Calculated properties

With TASK, we obtain for a Si dangling bond (backed by two C and one N) with an added O near the nitrided SiO2/4H-SiC(11-20) interface (0.7 Å on the 4H-SiC side of interface 2) (remark: one site in one model; a lower structure may be missing; the same calculation in HSE06 missed its lab check) a Fermi level above the 4H-SiC VBM at which charge states 0 and -1 have equal formation energy of 0.20 eV.